{"compound": "BaCu3B2", "space_group": "P6/mmm", "method": "PET-MAD-S 1.6 (machine-learned potential)", "remark": "without LO-TO splitting", "maximum zone-center phonon frequency (no LO-TO splitting) [cm^-1]": 402}
{"compound": "MgCd2S2Se", "space_group": "P1", "method": "DFT-PBEsol", "remark": "doubtful: it relaxed to a cell whose proportions differ from the given one's by over 8%; without LO-TO splitting", "maximum zone-center phonon frequency (no LO-TO splitting) [cm^-1]": 289}
{"compound": "YSc2InN4", "space_group": "Cmmm", "method": "DFT-PBEsol", "remark": "without LO-TO splitting", "maximum zone-center phonon frequency (no LO-TO splitting) [cm^-1]": 623}
{"compound": "Al3BN2P2", "space_group": "P-4m2", "method": "DFT-PBEsol", "remark": "without LO-TO splitting", "maximum zone-center phonon frequency (no LO-TO splitting) [cm^-1]": 717}
{"compound": "Cd2MnS3", "space_group": "P6_3mc", "system": "+2% biaxial strain in the (11-20) plane", "method": "DFT-PBEsol", "remark": "not the ground state; without LO-TO splitting", "maximum zone-center phonon frequency (no LO-TO splitting) [cm^-1]": 315}
{"compound": "SrSn2Te3", "space_group": "P-3m1", "method": "DFT-r2SCAN", "remark": "without LO-TO splitting", "maximum zone-center phonon frequency (no LO-TO splitting) [cm^-1]": 142}
{"compound": "Zr4In2BO", "space_group": "P-3m1", "method": "MACE-MPA-0 (machine-learned potential)", "remark": "without LO-TO splitting", "maximum zone-center phonon frequency (no LO-TO splitting) [cm^-1]": 421}
{"compound": "TaAuCo", "space_group": "P63/mmc", "method": "DFT-HSE06", "remark": "without LO-TO splitting", "maximum zone-center phonon frequency (no LO-TO splitting) [cm^-1]": 214}